r²SCAN+rVV10 with HSE06 band edges run on Fm-3m Pt(111) on Pnma SnSe(100) (remark: this method failed a lab check: a barrier's change between two metals on one substrate) finished: Schottky barrier to the conduction band = 0.34 eV, Schottky barrier to the valence band = 0.65 eV
r²SCAN+rVV10 run on Pbam Bi2Al4O9(010) on F-43m BN(110) finished: ideal work of separation (W_sep) = 0.32 J/m², minimum interfacial distance = 1.56 Å, dipole potential step across the interface = -1.97 eV
r²SCAN+rVV10 with HSE06 band edges run on Cu(001) on Sn-ended CaSnO3(010) (orthorhombic perovskite structure) finished: Schottky barrier to the conduction band = 1.30 eV
r²SCAN+rVV10 run on hexagonal WN(10-12) covered by tetragonal YSi2(001) finished: minimum interfacial distance = 2.47 Å, work function difference (film minus the substrate) = 0.21 eV